Compound; Space group; Case; Method; Remark; Result
SnPt₂WS₈; #8; -; hybrid DFT (HSE06); -; calculated band gap 0.00 eV
MoVS₃Se; #156; -1.2% isotropic strain within the (0001) plane; WC; -; calculated band gap 0.00 eV
vacancy-ordered double perovskite Cs₂PtCl₆; #225; +0.75% isotropic strain within the (001) plane; DFT-PBEsol; doubtful; hole effective mass (harmonic mean over directions) 3.237 m0
Ta₃NbC₄; #221; -; AM05; -; calculated band gap 0.00 eV
CaCN₂; #166; applied [0001]–[11̄00] shear of +1.5%; DFT-PBE; -; average electron effective mass 0.62 m0
Li₂AuGe; #216; uniaxial strain ∥ [001]: +1.6%; DFT-PBEsol; -; calculated band gap 0.00 eV
Mg₄ZrN₄; #215; -; PBE0@PBE; -; calculated band gap 4.23 eV
CaZrGa₂Si₂; #44; -; DFT-PBE; -; volume per atom 19.1 Å³ per atom
HgZn₃S₃Se; #156; uniaxial strain ∥ [11̄00]: +2%; Stillinger-Weber (force field); -; "E_strained − E_unstrained 2.282 meV atom⁻¹; uniaxial stress σ (positive in tension) 1.690 GPa"
Zn6SeTe5; P3m1; -; MACE-MPA-0 (machine-learned potential); -; lowest optical phonon frequency at Γ (imaginary shown as negative) 25.80 cm^-1
Ba2SnNbO6; P4/mmm; -; DFT-PBE; -; ΔHf -2.45 eV per atom
In2AlN3; Cmc21; -1.6% biaxial strain in the (100) plane; DFT-PBE; -; "hole effective mass (harmonic mean over directions) 0.345 m0; E_strained − E_unstrained 5.901 meV atom⁻¹; mean biaxial stress (tension positive) -4.217 GPa"
CaCdHg₆S₈; #111; -; DFT (r2SCAN); -; hole effective mass (harmonic mean over directions) 0.224 m0
ZrTi₃O₈; #21; +2.4% isotropic strain within the (100) plane; DFT-PBEsol; -; average electron effective mass 0.68 m0
Rb₂PtS₂; #71; ε_biax = +3% in the (001) plane, all other strains zero; PET-OMAD-S (machine-learned potential); -; "E_strained − E_unstrained 14.78 meV atom⁻¹; mean biaxial stress (tension positive) 2.869 GPa"
EuPd₂Ga; #62; -; PBE+U; -; magnetic moment per atom 1.78 μB/atom